DFT results

## tetragonal MgF2, point defect Nb_{Mg}
r2SCAN results
Bader charge on Nb for defect charge state q = +3: 3.20 e
Bader charge on Nb for defect charge state q = +2: 2.77 e
Bader charge on Nb for defect charge state q = +1: 2.24 e
Bader charge on Nb for defect charge state q = 0: 1.63 e